First-principles data

overall W(s) deposition reaction from WF6(g) and B2H6(g), releasing 2 BF3(g) and 3 H2(g) by ωB97M(2) with measured sublimation enthalpies (remark: the same calculation in ωB97M-V missed its lab check) → enthalpy change of the reaction at 298 K -4.45 eV
hexagonal zinc(II) oxide (ZnO) [P63mc], wurtzite phase, (0001) biaxial tension, equal in-plane strains, zero stress normal to the plane by r2SCAN → length of the most stretched Zn–O bond at 0% biaxial strain 1.973 angstrom, length of the most stretched Zn–O bond at 0.8% biaxial strain 1.979 angstrom, length of the most stretched Zn–O bond at 2% biaxial strain 1.988 angstrom, length of the most stretched Zn–O bond at 4% biaxial strain 2.005 angstrom, length of the most stretched Zn–O bond at 5% biaxial strain 2.013 angstrom, length of the most stretched Zn–O bond at 5.5% biaxial strain 2.017 angstrom
adsorbate-free Ru(0001), C atom (bonded to 3 H and N; one of 8 alike) of intact adsorbed Ta(NMe2)5, coverage 0.99 × 10¹⁴ cm⁻² by PBEsol ΔSCF on r2SCAN+rVV10 geometries (remark: not checked against measurements; at best metastable, as a reacted form is lower) → C 1s XPS chemical shift vs. C bonded to 3 H and N in gas-phase Ta[N(CH3)2]5 (adsorbate-free surface work function added) -0.09 eV
the aqueous cleavage of the Ti-O bond of Ti(OH)3-OTi(OH)3 (a cluster model of TiO2) by acetic acid, 3 further explicit waters, etchant at 1 mol/L, a path on which the metal first binds the new group by ωB97M-V/SMD//B3LYP-D4 (remark: this method missed its lab check; no saddle was found, so a constrained structure stands in for it; includes the metal's uptake of water; the metal may hold too few waters; forms with a further bridge, which can be much lower, were left out) → electronic energy of the third saddle point (Ti-O breaking) relative to the separated-reactant limit -66.7 kJ/mol
ferroelectric orthorhombic hafnium dioxide, magnesium–fluorine complex (Mg_{Hf}–F_{O}), lowest-energy configuration for each charge state by DD-r2SCAN (remark: not checked against measurements) → minimum principal component of the elastic dipole tensor, charge state -3, Fermi level at the valence band maximum (positive for expansion) 1.4 eV, second-largest principal value of the elastic dipole tensor P_ij at q = -3 with the Fermi level at the valence band edge (positive sign for expansion) 6.9 eV, largest principal value of the elastic dipole tensor in charge state -3 with the Fermi level at the VBM (positive for lattice expansion) 20.7 eV
zinc blende boron nitride, hydrogen–vacancy complex (H_{i}–V_{N}), charge +1, spin 1/2, about C3v symmetry, nucleus: B with 4 N at 1.55 to 1.59 Å, 4.3 Å from the atom with the most spin, mean of 3 alike by DD-PBE0 on HSE06 geometries → ¹¹B Fermi contact term A_iso 6.96 MHz, dipolar hyperfine coupling T of ¹¹B (A∥ = a_iso + 2T) 0.96 MHz, nuclear quadrupole coupling constant of ¹¹B 0.48 MHz, local spin population from Voronoi analysis 0.008 electrons
reaction Ni(Me-amd)2(g) + [Al(CH3)2Cl]2(g) → NiAl(s) + Al(Me-amd)Cl2(g) + CH3NC(CH3)NCH2(g) + 1/2 H2(g) + 4 CH3(g), Me-amd: N,N'-dimethylacetamidinate by ωB97M-V with measured sublimation enthalpies and rev-vdW-DF2's formation energy of the solid (remark: this method missed its lab check) → enthalpy change of the reaction at 298 K 5.64 eV
amorphous Ga-Zn oxide (Ga:Zn = 1:2), Zn atom (bonded to 4 O; 2.51 Å from the defect) at interstitial H (charge +1; as a hydroxyl; nearest metals Ga at 2.4 Å, Zn at 2.5 Å, Zn at 2.6 Å, Zn at 2.8 Å and Ga at 2.9 Å) by LAK on r2SCAN geometries (remark: such values missed their lab check; a learned potential made the glass; includes a lasting rearrangement of the glass) → ⁶⁷Zn quadrupole coupling constant (C_Q) -25.1 MHz
reaction H2O + Hf(OH)3(NHHfF3) → Hf(OH)3(NH2) + HfF3(OH) in aqueous solution, un-ionized molecules at 1 M in pure water, without explicit solvation by PBE0-D3(BJ)/SMD//B3LYP-D4 (remark: checked against only a few measurements) → Gibbs free energy of reaction at 25 °C -54.1 kJ/mol
threefold-coordinated Si with two O and one Si neighbours and an unpaired dangling bond, near the SiO2/Si(110) interface, 1.4 Å into the amorphous SiO2 from interface 1, total charge 0, reaction: Si• + HF → Si-F + H by HISS (remark: one path at one site in one model; the released atom ends up bonded, not free; the climb out of an intermediate well exceeds this barrier; more than one step, with one saddle converged; not checked against measurements) → activation energy of the forward reaction 0.30 eV
Mg-doped rock-salt CaO (4 Mg replacing Ca in 16 formula units), Cm structure, one quasi-random supercell, no external stress, pseudo-cubic axes a, b, c from shortest to longest by PBEsol (remark: the same calculation in PBEsol on the r2SCAN+rVV10 structure missed its lab check) → optical dielectric constant ε_opt (E ∥ a) 3.77, ε_∞ along b 3.77, c-axis electronic dielectric constant 3.78
adsorbate-free Ni(111), surface Ni atom (bonded to 9 Ni, and to Mo of the adsorbate; 0.1 Å below the adsorbate-free surface's top heavy atom) beside reacted MoO2Cl2 (split into ClMoO2 (on Ni) and Cl (on Ni)), coverage 1.20 × 10¹⁴ cm⁻² by PBEsol ΔSCF on r2SCAN+rVV10 geometries (remark: its lab check passed, but had no case like this; other products may be lower; about the mean of a spin-split line) → Ni 2p3/2 CLS relative to the substrate component 0.58 eV
α-cristobalite SiO2(101) surface with 4.9 single silanol groups per nm², band of the Si-O stretch of OH bonded to Hf and Si (mixed with the motion of the slab's own bonds; one mode per cell) at the reacting site after the step B-O-H* + HfCl4 → B-O-HfCl3* + HCl (earlier: BCl3 binds at O-H and loses Cl as HCl, then H2O replaces the grafted group's Cl with OH, releasing HCl (twice)), 1.6 nm² surface cell by PBEsol (remark: not checked against measurements; the product may have lower forms; rough, from few k-points) → sum of the two in-plane components of the infrared intensity per cell 120 km/mol
aqueous [CuF(H2O)5]²⁺, octahedral, triplet by B3LYP-D4/C-PCM with 12 explicit outer waters (remark: a species often fell apart among outer waters) → mean bond length ⟨Cu–F⟩ 1.906 angstrom, d_avg(Cu–OH₂) 2.007 angstrom, H-bond count with outer waters (solute as donor) 10, number of H-bonds accepted by the solute from the outer waters 2
NH2/H-terminated Si(100)-(2×1) (one of each per dimer, all NH2 on the same side of the dimer row), band of the wag of NH2 bonded to Si (2 modes per cell) at the reacting site after the step N-H* + HfCl4 → N-HfCl3* + HCl, 1.2 nm² surface cell by PBEsol (remark: not checked against measurements; the product may have lower forms) → out-of-plane IR intensity per cell 39 km/mol
a-In–Ga–Zn–O with cation ratio In:Ga:Zn = 3:1:2, Zn atom (neighbours O at 1.97, 2.00, 2.04, 2.11 and 2.13 Å; nearest metal In at 3.10 Å; 2.47 Å from the defect) at interstitial H (charge +1; as a hydroxyl; nearest metals Zn at 2.3 Å, Zn at 2.5 Å, Zn at 2.8 Å, Ga at 3.1 Å and Zn at 3.1 Å) by LAK on r2SCAN geometries (remark: such values missed their lab check; a learned potential made the glass) → ⁶⁷Zn quadrupole coupling constant (C_Q) 23.2 MHz, electric-field-gradient (EFG) asymmetry η 0.50
lone In adatom at a step of Nb(110) whose edge runs along a close-packed row by transition-state theory on PBEsol (remark: the same calculation in r2SCAN+rVV10 missed its lab check on barriers) → intralayer hop rate per path on the terrace, 25 °C 9.2e+09 s⁻¹, intralayer hop rate per path on the terrace, 100 °C 2.4e+10 s⁻¹
tetragonal Al2SbAs [P-4m2], palladium atom occupying an aluminum lattice site (Pd_{Al}), atomically ordered alloy by r2SCAN+rVV10 with HSE06 band edges → ZPL energy for hole capture by the -1 charge state 0.86 eV, relaxation energy E_rel (hole capture, initial charge -1) 0.17 eV, mean phonon energy of the q → q + 1 hole-capture transition with q = -1 22 meV, Huang–Rhys factor (lower bound) for hole capture in the -1 charge state 7.4, crossing-point barrier for nonradiative multiphonon hole capture by the center in charge state -1 0.72 eV, emission bandwidth at 300 K for hole capture by a center of charge -1 0.23 eV
the reaction HCOOH* → COOH* + H* on Ir(111) precovered with 3.1 acac per nm², 1.61 nm² cell, acac: acetylacetonate by optB88-vdW//rev-vdW-DF2 (remark: the same calculation in rev-vdW-DF2 missed its lab check on clean surfaces' barriers; the layer has a lower arrangement that the search missed; counts from the reactant's rearranged layer; the top may be too high, as its layer is in a higher form than the reactant's; the search may have missed a lower arrangement of the layer; any barrier to entering the layer is left out) → transition-state energy relative to the gas-phase reactant 0.18 eV
gas-phase silylation reaction InCl3 + Si2Cl6 → In(SiCl3)Cl2 + SiCl4 by PBE0-D3(BJ)//ωB97X-D3(BJ) (remark: not checked against measurements) → 298 K activation enthalpy for the singlet channel measured from the separated-reactant asymptote 127.1 kJ/mol
aluminium nitride (AlN), vacancy–yttrium complex (V_{N}–Y_{Al}), charge +2, spin 1/2, about Cs symmetry, nucleus: Al with 4 N at 1.86 to 1.91 Å, 2.92 Å from the atom with the most spin, mean of 2 alike by HSE06 → ²⁷Al nuclear quadrupole coupling constant (NQCC) -3.88 MHz, EFG asymmetry (V_xx − V_yy)/V_zz 0.63, local spin population from Voronoi analysis 0.003 electrons, s-orbital spin population in the atom's PAW sphere 0.001 electrons, spin-up minus spin-down p occupation in the atom's PAW sphere 0.001 electrons, N_d↑ − N_d↓ in the atom's PAW sphere 0.001 electrons
germanium (100)-(2×1) surface, dimer dangling bonds each saturated by one H, reaction Ge-H* + Ti(OiPr)4 → Ge-Ti(OiPr)3* + iPrOH (ligand exchange on a hydrogen-ended surface), 1.28 nm² supercell by HSE06-D3(BJ)//r2SCAN+rVV10 (remark: not checked against measurements) → precursor-state adsorption energy before reaction (negative = bound) -1.00 eV, ΔE_rxn from the separated reactants to the separated products -0.19 eV, reaction energy excluding product desorption (separated reactants to adsorbed products) -0.63 eV, energy of desorption of the gaseous product 0.44 eV
4H-SiC [P63mc], P on C's site next to Sc on Si's site, 4H polytype, charge +1, spin 1/2, on the quasi-cubic site of C and the quasi-cubic site of Si, about Cs symmetry, nucleus: Si with 4 C at 1.86 to 1.88 Å, 1.86 Å from the atom with the most spin, mean of 2 alike by HSE06 (remark: the isotropic part lacks core polarization) → ²⁹Si A-tensor principal component of least magnitude 28.9 MHz, intermediate-magnitude principal value of the ²⁹Si hyperfine tensor 29.2 MHz, ²⁹Si HF tensor principal value A_ii (largest in magnitude) 30.5 MHz
bare Cu(111), band of the symmetric Cu-O stretch of O bonded to three Cu and Ru (2 modes per cell) at the reacting site after the step RuO4 → RuO3* + O*, 0.9 nm² cell by PBEsol (remark: not checked against measurements; the product may have lower forms) → out-of-plane IR intensity per cell 2.0 km/mol
beta-gallia, nitrogen–iron complex (N_{O}–Fe_{Ga}), charge +1, spin 5/2, on the Ga site with 6 O at a mean 2.00 Å and the O site with 3 Ga at a mean 1.87 Å, about Cs symmetry, nucleus: O with 2 Ga at 1.83 to 1.95 Å and 1 Fe at 1.94 Å, 1.94 Å from the atom with the most spin, mean of 2 alike by DD-PBE0 on HSE06 geometries → ¹⁷O A_iso -13.7 MHz, A_dip(¹⁷O) (A∥ = A_iso + 2A_dip) -2.09 MHz, ¹⁷O quadrupolar coupling constant C_Q 4.05 MHz, local spin population from Voronoi analysis 0.143 electrons
gaseous GaCl3(py), name: trichloro(pyridine)gallium by G0W0@ωB97X-D3(BJ)//ωB97X-D3(BJ) → binding energy of occupied level 1 counted down from the HOMO, degenerate levels counted once 10.9 eV
a-In–Ga–Zn–O with cation ratio In:Ga:Zn = 1:4:1, O atom (bonded to 1 In and 3 Ga; to 1 In and 2 Ga without the defect; 2.65 Å from the defect) at an O vacancy holding two H (charge 0; as two H on metals; the missing O was bonded to 2 Ga and 1 Zn; nearest metals Ga at 1.8 Å, Ga at 2.4 Å, Zn at 2.6 Å, Ga at 3.0 Å and Ga at 3.6 Å) by r2SCAN (remark: not checked against measurements; a learned potential made the glass; includes a lasting rearrangement of the glass; with the core hole its sign may differ) → O 1s BE shift (initial state only) vs. mean O BE of the defect-free film -0.02 eV, initial-state ΔBE(O 1s) vs. the same atom without the defect -0.01 eV
H-transfer step from adsorbed CH3N(C)CH2CNC to the Co(0001) surface, CH3N(C)CH2CNC* → CH3N(C)CHCNC* + H* by harmonic transition-state theory on RPBE//rev-vdW-DF2 → log10 of the forward rate constant in s⁻¹ at 200 °C 1.8, log10 of the forward rate constant in s⁻¹ at 300 °C 3.7, log10 of the forward rate constant in s⁻¹ at 400 °C 5.0, log10 of the reverse rate constant in s⁻¹ at 300 °C, per site at unit coverages 0.7
amorphous oxide of Ga and Zn in the atomic ratio 2:1, O atom (bonded to 2 Ga and 1 Zn; 2.87 Å from the defect) at interstitial H (charge +1; as a hydroxyl; nearest metals Ga at 2.4 Å, Zn at 2.5 Å, Zn at 2.6 Å, Ga at 2.8 Å and Ga at 3.1 Å) by r2SCAN (remark: not checked against measurements; a learned potential made the glass; without the cell's charged background, about 0.2 eV higher per unit of positive charge; with the core hole its sign may differ) → O 1s BE shift (initial state only) vs. mean O BE of the defect-free film 0.31 eV, initial-state ΔBE(O 1s) vs. the same atom without the defect 0.20 eV
polar orthorhombic (Pca21) HfO2 with Ca on 6.25% of the cation sites and W on 6.25% of the cation sites, cell and ions relaxed to zero stress, single Hf28Ca2W2O64 SQS cell, single-domain state, 1 along the long axis, 3 along P measured from the fluorite phase by LDA (remark: not checked against measurements) → piezoelectric coefficient d33 -2.7 pm/V, piezoelectric coefficient d31 -2.1 pm/V, piezoelectric coefficient d32 -1.6 pm/V, piezoelectric coefficient d15 -1.6 pm/V, piezoelectric coefficient d24 8.0 pm/V, d33,f (clamped film, along c) -3.96 pm/V
hexagonal vanadium disilicide (VSi2) [P6222], oxygen diffusing interstitially, highest saddle point along the three-dimensional migration path, O adjacent to 2 Si and 1 V by r2SCAN (remark: rough, from a coarse k-mesh) → relaxation volume ΔV_rel 12.6 Å³
tetragonal germanium oxide, gallium–aluminum complex (Ga_{Ge}–Al_{Ge}), charge -1, spin 1/2, about Cs symmetry, nucleus: O with 2 Ge at 1.86 to 1.88 Å and 1 Al at 1.88 Å, 2.6 Å from the atom with the most spin, mean of 2 alike by HSE06 → ¹⁷O A_iso -4.23 MHz, A_dip(¹⁷O) (A∥ = A_iso + 2A_dip) -5.62 MHz, ¹⁷O quadrupolar coupling constant C_Q 6.26 MHz, EFG asymmetry (V_xx − V_yy)/V_zz 0.76, local spin population from Voronoi analysis 0.029 electrons, s-orbital spin population in the atom's PAW sphere 0.001 electrons